DFT results

Calculations on initially bare monoclinic HfO2(-111), after replacing 5.3 O per nm² by 2 F each (1.31 nm² cell) with r2SCAN+rVV10 yield a mean Bader charge (added F bonded to 2 Hf) of -0.75 e and a mean F-Hf bond length (added F bonded to 2 Hf) of 2.144 Å.